compound, case, method, remark, harmonic wavenumber (intensity-weighted mean) [cm-1]
"bare Si(100), with buckled dimers (p(2×2))", "band of the antisymmetric C-H stretch of CH3 bonded to Si (6 modes per cell) at the reacting site after the step SiMe3(NMe2) → SiMe3* + NMe2*, 1.2 nm² cell", rev-vdW-DF2, the product may have lower forms, 2998